r2SCAN meta-GGA run on Nb2Co2Pt [P4/mbm] finished: unscreened plasma energy of free electrons = 2.87 eV, least unscreened plasma energy over polarisations = 2.31 eV, lowest plasmon = 14.42 eV, sunlight absorbed by an opaque piece = 42 %, daylight through a 10 nm film = 16 %, width of hyperbolic range = 0.00 eV
r2SCAN meta-GGA run on thiospinel CuTi2S4 [Fd-3m] finished: unscreened plasma energy of free electrons = 2.34 eV, sunlight absorbed by an opaque piece = 63 %, daylight through a 10 nm film = 37 %, mean interband ε2 from 800 to 2500 nm = 8.9
r2SCAN meta-GGA run on Sr2MgRh2 [Immm] finished: unscreened plasma energy of free electrons = 3.86 eV, least unscreened plasma energy over polarisations = 3.14 eV, lowest plasmon = 6.15 eV, plasmonic quality −ε1/ε2 at 633 nm = 0.08, sunlight absorbed by an opaque piece = 48 %, daylight through a 10 nm film = 35 %
r2SCAN meta-GGA run on TaCu [Pmmn] finished: unscreened plasma energy of free electrons = 4.37 eV, least unscreened plasma energy over polarisations = 3.39 eV, lowest plasmon = 18.51 eV, sunlight absorbed by an opaque piece = 44 %, daylight through a 10 nm film = 18 %, width of hyperbolic range = 0.00 eV
r2SCAN meta-GGA run on MgPtZn2 [Fm-3m] finished: unscreened plasma energy of free electrons = 8.29 eV, lowest plasmon = 2.47 eV, width of clear window above plasmon = 0.00 eV, plasmonic quality −ε1/ε2 at 633 nm = 4.0, sunlight absorbed by an opaque piece = 23 %, daylight through a 10 nm film = 67 %
r2SCAN meta-GGA run on La2Ag5Al3 [P-4m2] finished: unscreened plasma energy of free electrons = 3.65 eV, least unscreened plasma energy over polarisations = 2.92 eV, lowest plasmon = 10.69 eV, plasmonic quality −ε1/ε2 at 633 nm = 0.69, sunlight absorbed by an opaque piece = 37 %, daylight through a 10 nm film = 33 %
r2SCAN meta-GGA run on Y2Ni2Sb [P4/mbm] finished: unscreened plasma energy of free electrons = 3.24 eV, least unscreened plasma energy over polarisations = 2.72 eV, lowest plasmon = 14.81 eV, plasmonic quality −ε1/ε2 at 633 nm = 0.07, sunlight absorbed by an opaque piece = 43 %, daylight through a 10 nm film = 25 %
r2SCAN meta-GGA run on Zr2PtAl [Amm2] finished: unscreened plasma energy of free electrons = 3.68 eV, least unscreened plasma energy over polarisations = 2.97 eV, lowest plasmon = 14.82 eV, plasmonic quality −ε1/ε2 at 633 nm = 0.19, sunlight absorbed by an opaque piece = 43 %, daylight through a 10 nm film = 28 %
r2SCAN meta-GGA run on Ta4NbRh [Cmmm] finished: unscreened plasma energy of free electrons = 4.96 eV, least unscreened plasma energy over polarisations = 3.98 eV, plasmonic quality −ε1/ε2 at 633 nm = 0.12, sunlight absorbed by an opaque piece = 34 %, daylight through a 10 nm film = 13 %, mean interband ε2 from 800 to 2500 nm = 51
r2SCAN meta-GGA run on Hf2CuC [Cmcm] finished: unscreened plasma energy of free electrons = 3.41 eV, least unscreened plasma energy over polarisations = 3.04 eV, lowest plasmon = 16.25 eV, sunlight absorbed by an opaque piece = 48 %, daylight through a 10 nm film = 31 %, width of hyperbolic range = 0.00 eV
r2SCAN meta-GGA run on Cu5Au6Sb [P2/m] finished: unscreened plasma energy of free electrons = 5.71 eV, least unscreened plasma energy over polarisations = 5.48 eV, plasmonic quality −ε1/ε2 at 633 nm = 0.99, sunlight absorbed by an opaque piece = 26 %, daylight through a 10 nm film = 32 %, width of hyperbolic range = 0.00 eV
r2SCAN+rVV10 run on YSn2Se4 [Cmcm] finished: unscreened plasma energy of free electrons = 2.44 eV, least unscreened plasma energy over polarisations = 2.31 eV, lowest plasmon = 16.61 eV, sunlight absorbed by an opaque piece = 62 %, daylight through a 10 nm film = 30 %, width of hyperbolic range = 0.00 eV
r2SCAN meta-GGA run on Ti2MoFe [P4/mmm] finished: unscreened plasma energy of free electrons = 4.85 eV, least unscreened plasma energy over polarisations = 2.64 eV, lowest plasmon = 11.76 eV, plasmonic quality −ε1/ε2 at 633 nm = 0.07, sunlight absorbed by an opaque piece = 36 %, daylight through a 10 nm film = 21 %
r2SCAN+rVV10 run on Sn5AsTe4 [I4/mmm] finished: unscreened plasma energy of free electrons = 3.61 eV, least unscreened plasma energy over polarisations = 2.69 eV, lowest plasmon = 15.01 eV, plasmonic quality −ε1/ε2 at 633 nm = 0.59, sunlight absorbed by an opaque piece = 32 %, daylight through a 10 nm film = 12 %
r2SCAN+rVV10 run on In4SnBi4 [I4/m] finished: unscreened plasma energy of free electrons = 6.25 eV, least unscreened plasma energy over polarisations = 6.14 eV, lowest plasmon = 12.73 eV, plasmonic quality −ε1/ε2 at 633 nm = 1.1, sunlight absorbed by an opaque piece = 19 %, daylight through a 10 nm film = 13 %
r2SCAN+rVV10 run on La3YBi5 [P63/mcm] finished: unscreened plasma energy of free electrons = 3.42 eV, least unscreened plasma energy over polarisations = 2.19 eV, lowest plasmon = 13.15 eV, sunlight absorbed by an opaque piece = 50 %, daylight through a 10 nm film = 22 %, width of hyperbolic range = 0.00 eV
r2SCAN meta-GGA run on Y4SiS3 [Pm-3m] finished: unscreened plasma energy of free electrons = 4.35 eV, lowest plasmon = 17.31 eV, sunlight absorbed by an opaque piece = 52 %, daylight through a 10 nm film = 57 %, mean interband ε2 from 800 to 2500 nm = 13
r2SCAN meta-GGA run on Sr2MgPd4Sn3 [P-4m2] finished: unscreened plasma energy of free electrons = 4.56 eV, least unscreened plasma energy over polarisations = 3.83 eV, lowest plasmon = 11.39 eV, plasmonic quality −ε1/ε2 at 633 nm = 1.0, sunlight absorbed by an opaque piece = 34 %, daylight through a 10 nm film = 48 %
r2SCAN meta-GGA run on Y2Zr3Zn2 [R3m] finished: unscreened plasma energy of free electrons = 1.41 eV, least unscreened plasma energy over polarisations = 0.98 eV, lowest plasmon = 14.01 eV, sunlight absorbed by an opaque piece = 41 %, daylight through a 10 nm film = 19 %, width of hyperbolic range = 0.00 eV
r2SCAN meta-GGA run on Hf2AlGe4 [P-4m2] finished: unscreened plasma energy of free electrons = 3.89 eV, least unscreened plasma energy over polarisations = 2.27 eV, lowest plasmon = 17.87 eV, sunlight absorbed by an opaque piece = 42 %, daylight through a 10 nm film = 19 %, width of hyperbolic range = 0.03 eV
r2SCAN meta-GGA run on Hf2TaAg [P4/mmm] finished: unscreened plasma energy of free electrons = 3.99 eV, least unscreened plasma energy over polarisations = 2.51 eV, lowest plasmon = 14.73 eV, plasmonic quality −ε1/ε2 at 633 nm = 0.28, sunlight absorbed by an opaque piece = 38 %, daylight through a 10 nm film = 20 %
r2SCAN meta-GGA run on Y6Rh5Pd [Cmmm] finished: unscreened plasma energy of free electrons = 4.08 eV, least unscreened plasma energy over polarisations = 3.77 eV, lowest plasmon = 11.30 eV, plasmonic quality −ε1/ε2 at 633 nm = 0.60, sunlight absorbed by an opaque piece = 40 %, daylight through a 10 nm film = 47 %
r2SCAN meta-GGA run on Pd9AuSn2 [P4/mmm] finished: unscreened plasma energy of free electrons = 3.91 eV, plasmonic quality −ε1/ε2 at 633 nm = 0.40, sunlight absorbed by an opaque piece = 36 %, daylight through a 10 nm film = 23 %, width of hyperbolic range = 0.00 eV, mean interband ε2 from 800 to 2500 nm = 46
r2SCAN meta-GGA run on LaRuSi2 [P21/m] finished: unscreened plasma energy of free electrons = 3.42 eV, least unscreened plasma energy over polarisations = 2.71 eV, lowest plasmon = 15.81 eV, sunlight absorbed by an opaque piece = 52 %, daylight through a 10 nm film = 29 %, width of hyperbolic range = 0.00 eV